r2SCAN+rVV10 gives Pb5SnCl12 (space group C2/m) a mean Pb Bader volume of 24.7 Å^3, a mean Sn Bader volume of 22.6 Å^3 and a mean Cl Bader volume of 32.2 Å^3.

r2SCAN+rVV10 predicts that La2GeSe (space group C2/c) has a mean La Bader volume of 23.7 Å^3, a mean Ge Bader volume of 36.7 Å^3 and a mean Se Bader volume of 34.2 Å^3.

r2SCAN+rVV10 predicts that SeF (space group P1) has a mean Se Bader volume of 26.2 Å^3 and a mean F Bader volume of 16.0 Å^3.

r²SCAN predicts that ZnMnZrS4 (space group Imma) has a mean Zn Bader volume of 13.7 Å^3, a mean Mn Bader volume of 11.2 Å^3, a mean Zr Bader volume of 12.4 Å^3 and a mean S Bader volume of 26.4 Å^3.

r2SCAN+rVV10 predicts that Rb3Tl2Br9 (space group P-3m1) has a mean Rb Bader volume of 30.8 Å^3, a mean Tl Bader volume of 19.4 Å^3 and a mean Br Bader volume of 38.4 Å^3.

r2SCAN+rVV10 gives Ag(BF4)2 (space group C2/m) a mean Ag Bader volume of 15.1 Å^3, a mean B Bader volume of 1.0 Å^3 and a mean F Bader volume of 13.2 Å^3.

r2SCAN+rVV10 gives C8H22I6N2Sn2 (space group C2/c) a mean N Bader volume of 12.8 Å^3, a mean H Bader volume of 5.8 Å^3, a mean Sn Bader volume of 26.7 Å^3, a mean C Bader volume of 8.3 Å^3 and a mean I Bader volume of 50.0 Å^3.

r²SCAN gives CaZn2Ti2O7 (space group Imm2) a mean Ca Bader volume of 12.1 Å^3, a mean Zn Bader volume of 9.9 Å^3, a mean Ti Bader volume of 7.3 Å^3 and a mean O Bader volume of 13.5 Å^3.

r²SCAN predicts that Ca2Ag2Si (space group C2/c) has a mean Ca Bader volume of 14.7 Å^3, a mean Ag Bader volume of 26.3 Å^3 and a mean Si Bader volume of 29.9 Å^3.

r²SCAN predicts that MgTi3Ni4 (space group R-3m) has a mean Mg Bader volume of 5.3 Å^3, a mean Ti Bader volume of 10.1 Å^3 and a mean Ni Bader volume of 18.0 Å^3.

r²SCAN gives Gd2Ge2O7 (space group P41212) a mean Gd Bader volume of 14.4 Å^3, a mean Ge Bader volume of 8.0 Å^3 and a mean O Bader volume of 14.9 Å^3.

r²SCAN gives ordered CuTe0.5S1.5 (space group Cc) a mean Cu Bader volume of 13.7 Å^3, a mean Te Bader volume of 23.6 Å^3 and a mean S Bader volume of 23.3 Å^3.